HCHO* dissociation to CH2* + O* on CH2CHCH2/Rh(111) with 3.0 CH2CHCH2 species/nm², 1.01 nm² of surface per periodic cell
functional: r2SCAN+rVV10//rev-vdW-DF2
remark: not checked against measurements; the slab's lower magnetic state isn't used
reaction energy E_rxn, non-interacting separate adsorbates: -0.31 eV

mono-H-terminated Ge(100)-(2×1) (one H bonded to each dimer atom), etch step I(g) → I (on its neighbour Ge), with the surface's Ge-Ge (the named bond) parted, and Ge-H formed (the first reaction of I• near the Ge-Ge dimer bond of (*Ge)2(*GeH)GeI), simulation cell with a 1.28 nm² cross-section parallel to the surface
functional: rev-vdW-DF2//r2SCAN+rVV10
remark: not checked against measurements; its electronic state is in doubt; without the halogen atom's spin-orbit coupling
reaction energy with the separated reactants as the zero of energy: -1.26 eV

Ga2O3 (amorphous), reaction Ga-O + NH3 → Ga-NH2 + H-O of one molecule with one Ga-O bond, local geometry of one site picked for low-energy transition and final states: 1.79 Å bond from the attacked Ga (4 O ligands) to the leaving O (bound to 2 Ga, 103° apart)
functional: PBE0-D3(BJ) on r2SCAN+rVV10 geometries
remark: the same calculation in r2SCAN+rVV10 missed its lab check on reaction energies; a learned potential made the glass; other bonds change too; the search is unsure in glasses with a metal; the attacked bond doesn't fully break; includes a lasting rearrangement of the glass
ΔrE relative to the infinitely separated molecule and glass, negative if exoergic: -1.07 eV

amorphous sp²-bonded BN, reaction B-N + H2S → B-SH + H-N of one molecule with one B-N bond, at one 1.46 Å bond picked as typical, with the attacked B bonded to 3 N, and the leaving N to 3 B at angles of 121° and 129° to the bond
functional: rev-vdW-DF2 on r2SCAN+rVV10 geometries
remark: the same calculation in r2SCAN+rVV10 missed its lab check on reaction energies; the glass is a bond-switching model
ΔrE relative to the infinitely separated molecule and glass, negative if exoergic: 0.43 eV

(2×1)-reconstructed Si(100) surface with each dimer atom capped by a single Cl, etch step (*Si)2(*SiCl)CCl → the surface without it + CCl2(g) (CCl2 leaving, with its neighbour's Cl; C in place of the reacting Si atom), computational cell spanning 1.18 nm² in the surface plane
functional: r2SCAN+rVV10
remark: this method missed its lab check on desorption; for the first to leave a perfect terrace; other bonds change too
ΔE_rxn (to separated products): 7.42 eV

bond scission in SiI2* yielding SiI* + I* on Si-terminated TaSi2(10-12) after adsorption of an additional 15.7 Si atoms nm⁻², 1.53 nm² of surface per periodic cell
functional: RPBE//rev-vdW-DF2
remark: not checked against measurements; the surface itself rearranges; the layer rearranges into a lower form than its reference; the layer is metastable
reaction energy E_rxn, non-interacting separate adsorbates: -0.25 eV

CH2CN* dissociation to CHCN* + H* on the HfN(100) surface exposing both Hf and N
functional: optB88-vdW//rev-vdW-DF2
remark: not checked against measurements
reaction energy E_rxn, non-interacting separate adsorbates: 0.00 eV

(11-20) face of AlN, otherwise bare, reaction Cl* + H* → HCl(g) (recombinative desorption) at two bonded surface atoms (Al-Cl and N-H), calculated in a cell of 1.07 square nanometers
functional: r2SCAN+rVV10
remark: not checked against measurements
reaction energy to the separated products: 2.67 eV

the reaction SiBr2I2* → SiBrI2* + Br* on Mo/Si-terminated tetragonal MoSi2(110)
functional: r2SCAN+rVV10//rev-vdW-DF2
remark: not checked against measurements
reaction energy E_rxn, non-interacting separate adsorbates: -0.82 eV

CaMgSi2O6 (amorphous), reaction Si-O + HF → Si-F + H-O of one molecule with one Si-O bond, attack on Si bonded to 4 O, cleaving one typical 1.65 Å bond to O that bridges 2 Si at 121°
functional: r2SCAN+rVV10
remark: this method missed its lab check on reaction energies; a learned potential made the glass; other bonds change too; the search is unsure in glasses with a metal
ΔrE relative to the infinitely separated molecule and glass, negative if exoergic: 0.22 eV

reaction Ni(CH2CHCH2)(Cp)* → Ni(CH2CHCH2)* + (Cp)* on Ni/Si-terminated NiSi(010) (axes b < a < c)
functional: r2SCAN+rVV10//rev-vdW-DF2
remark: this method puts whole depositions too far uphill
reaction energy E_rxn, non-interacting separate adsorbates: -1.99 eV

reaction Ru(dmbd)(CO)3* + O* → Ru(CH3C(CH)C(CH2)CH3)(CO)3* + OH* on Ru(10-15), dmbd: 2,3-dimethylbutadiene
functional: rev-vdW-DF2
remark: this method puts whole depositions too far uphill
reaction energy E_rxn, non-interacting separate adsorbates: -0.31 eV

splitting of chemisorbed AlH(CH3)Cl into adsorbed AlH(CH3) and a chlorine adatom on Al-terminated NiAl(100)
functional: rev-vdW-DF2
remark: this method puts whole depositions too far uphill
reaction energy E_rxn, non-interacting separate adsorbates: -0.27 eV

H/InN(0001), with the reaction site excluded from the H coverage, reaction SiH3* + H* → SiH4(g) (recombinative desorption) at two neighbouring top atoms (In-SiH3 and In-H), fractional H surface coverage 0.75, slab supercell with 1.30 nm² surface area per side
functional: r2SCAN+rVV10
remark: not checked against measurements; its electronic state is in doubt
ΔE_rxn (adsorbed products, before desorption): 0.66 eV
ΔE_des of the gaseous product: 0.49 eV

reaction SiHCl3* → SiHCl2* + Cl* on Si-terminated MnP-type RhSi(011) (axes b < a < c) precovered with 12.6 Si per nm², 1.58 nm² of surface per periodic cell
functional: rev-vdW-DF2
remark: not checked against measurements; the surface itself rearranges; the search may have missed a lower arrangement of the layer
reaction energy E_rxn, non-interacting separate adsorbates: -0.82 eV

reaction Al(C2H5)3I* + Cu* → Al(C2H5)2I* + Cu(C2H5)* on Al/Cu-terminated η2-CuAl(001) (axes b < c < a)
functional: rev-vdW-DF2
remark: this method puts whole depositions too far uphill
reaction energy E_rxn, non-interacting separate adsorbates: -0.84 eV

zinc-blende ZnS(110) with one H2S per top Zn, two thirds intact and one third split into SH and H, etch step *Zn + *SH + HCl(g) → *Zn-Cl + H2S(g) (HCl turning SH into H2S), simulation cell with a 1.22 nm² cross-section parallel to the surface
functional: HSE06-D3(BJ)//r2SCAN+rVV10
remark: not checked against measurements; the product is barely a minimum; the reference surface relaxed to a lower form
energy of reaction from the isolated reactants to the adsorbed products, without desorption: 0.09 eV

reaction Al(hfac)Cl* → AlCl* + hfac* on Al/Cu-terminated θ-CuAl2(101), hfac: hexafluoroacetylacetonate
functional: rev-vdW-DF2
remark: this method puts whole depositions too far uphill; the surface itself rearranges
reaction energy E_rxn, non-interacting separate adsorbates: 0.85 eV

clean Si0.75Ge0.25(001)-(2×1), coherently strained to the Si lattice constant (−1.0%), reaction N (adatom) + Si (top layer) → N (top layer) + Si (adatom) (an adatom's exchange into the top layer), cell cross-section 2.36 nm² parallel to the surface
functional: rev-vdW-DF2//r2SCAN+rVV10
remark: not checked against measurements; one random arrangement of the alloy
reaction energy ΔE: 0.48 eV
reaction energy into the product at the optimal site identified: 0.29 eV

*CF4 → *CF3 + *F over Co(0001)
functional: r2SCAN+rVV10//rev-vdW-DF2
remark: not checked against measurements
reaction energy E_rxn, non-interacting separate adsorbates: -0.70 eV

the reaction Pt(CH3)2(Cp)* → Pt(CH3)2* + (Cp)* on Pt(111)
functional: r2SCAN+rVV10//rev-vdW-DF2
remark: this method puts whole depositions too far uphill; an adsorbate's ring lies on the surface, and has nearly left its metal
reaction energy E_rxn, non-interacting separate adsorbates: -0.44 eV

reaction Zr(CH3C(CH2)CH3)Cp2Cl* → ZrCp2Cl* + CH3C(CH2)CH3* on Al-terminated D023-ZrAl3(110)
functional: RPBE//rev-vdW-DF2
remark: this method puts whole depositions too far uphill
reaction energy E_rxn, non-interacting separate adsorbates: -0.65 eV

hydroxylated α-Al2O3(0001) with 15.3 bridging OH/nm², reaction O-H* + (O)2AlEt* → (O)3Al* + C2H6 (later ligand exchange; following O-H* + AlEt3 → O-AlEt2* + C2H6 and then O-H* + O-AlEt2* → (O)2AlEt* + C2H6; the grafted Al is bonded to two O and one OH of the surface), cell cross-section 1.37 nm² parallel to the surface
functional: RPBE//r2SCAN+rVV10
remark: not checked against measurements
ΔE_rxn (separated products): -0.52 eV
ΔE_rxn (adsorbed products, before desorption): -0.40 eV
ΔE_des of the gaseous product: -0.12 eV

GeSe (amorphous), reaction Ge-Se + HCl → Ge-Cl + H-Se of one molecule with one Ge-Se bond, lowest identified by screening such bonds
functional: r2SCAN on r2SCAN+rVV10 geometries
remark: the same calculation in r2SCAN+rVV10 missed its lab check on reaction energies; a learned potential made the glass
ΔrE relative to the infinitely separated molecule and glass, negative if exoergic: 0.14 eV

H-free amorphous silicon oxycarbide with 9 at.% C (Si42C10O64 model), reaction Si-C + HBr → Si-Br + H-C of one molecule with one Si-C bond, at a representative 1.89 Å Si–C bond, with the attacked Si coordinated by 2 O and 2 C, and the leaving C by 4 Si at 82°, 112° and 120° to that bond
functional: rev-vdW-DF2 on r2SCAN+rVV10 geometries
remark: the same calculation in r2SCAN+rVV10 missed its lab check on reaction energies; the glass is a bond-switching model
ΔrE relative to the infinitely separated molecule and glass, negative if exoergic: 1.36 eV

Ta(CH3)2(NH2)Cl2* → Ta(CH3)(NH2)Cl2* + CH3* on the N-terminated ε-TaN(10-11) surface
functional: r2SCAN+rVV10//rev-vdW-DF2
remark: this method puts whole depositions too far uphill; a bond is so stretched that an adsorbate may be little more than its pieces
reaction energy E_rxn, non-interacting separate adsorbates: -0.81 eV

the reaction Ni(Me-amd)* → Ni* + Me-amd* on Al-terminated Ni2Al3(10-11), Me-amd: N,N'-dimethylacetamidinate
functional: optB88-vdW//rev-vdW-DF2
remark: this method puts whole depositions too far uphill
reaction energy E_rxn, non-interacting separate adsorbates: -0.26 eV

hydroxylated anatase TiO2(001), with 4.7 terminal OH per nm², reaction O-H* + TiCp(NMe2)3 → O-Ti(NMe2)3* + CpH (first ligand exchange), 1.28 nm² cell
functional: r2SCAN+rVV10
remark: not checked against measurements
E(separated products) − E(separated reactants): -0.64 eV
E_rxn at the most stable site found (separated products vs. separated reactants): -0.97 eV

otherwise clean Ge(001)-(2×1) surface, reaction SiH2Cl* → SiHCl* + H* (decomposition of an adsorbed fragment; the group's H moves to a surface Ge atom that is two bonds from its site, and its Si atom bonds to a surface Ge atom that is two bonds from its site) at the two atoms of one dimer (Ge-SiH2Cl and Sn-Cl), cell cross-section 2.56 nm² parallel to the surface
functional: HSE06-D3(BJ)//r2SCAN+rVV10
remark: not checked against measurements; a state with two lone dangling bonds may have a lower, spin-polarized form; the reference surface relaxed to a lower form
reaction energy ΔE: 0.38 eV

hydroxylated α-cristobalite SiO2(101) (single silanols, 4.9 OH/nm²), reaction O-GaEt2* + O → O-GaEt(CH2CH2)* + OH (hydrogen abstraction by a radical; following O-H* + GaEt3 → O-GaEt2* + C2H6; the grafted Ga is bonded to one O and one OH of the surface), calculated in a cell of 1.63 square nanometers
functional: rev-vdW-DF2//r2SCAN+rVV10
remark: not checked against measurements
net energy change from isolated reactants to isolated products: -0.43 eV

surface reaction Al(CH3)ClF_ads → AlClF_ads + CH3_ads at the Al/Ru-terminated (110) surface of RuAl
functional: RPBE//rev-vdW-DF2
remark: this method puts whole depositions too far uphill
reaction energy E_rxn, non-interacting separate adsorbates: 0.04 eV

TiSi2O6 (amorphous), reaction Ti-O + NH3 → Ti-NH2 + H-O of one molecule with one Ti-O bond, site-averaged over 3 representative bonds
functional: PBE0-D3(BJ) on r2SCAN+rVV10 geometries
remark: the same calculation in r2SCAN+rVV10 missed its lab check on reaction energies; a learned potential made the glass; the search is unsure in glasses with a metal; at some sites the attacked bond doesn't fully break
ΔrE relative to the infinitely separated molecule and glass, negative if exoergic: 0.38 eV